Compound & Symmetry & System & Functional & Remark & Result \\
\hline
In₃GaAl₂P₆ & No. 6 & - & RS-DDH & - & calculated largest eigenvalue gap in the neighborhood of the Fermi level 2.093 eV; calculated energy of the lowest unoccupied state relative to the highest occupied state 2.093 eV \\
FePdP(100) slab & No. 129 & 9.0 Å film & HSE06 & doubtful: it includes the strain energy of another functional's geometry & specific surface energy -0.15 J/m2 \\